Within r²SCAN, interstitial O paired with Ni substituting for Cu in copper (Cu) in Fm-3m (108-site supercell, 4.03 Å apart, sharing 1 host neighbour, O beside 6 Cu) is found to have a nearest O–Cu separation of 1.97 angstrom.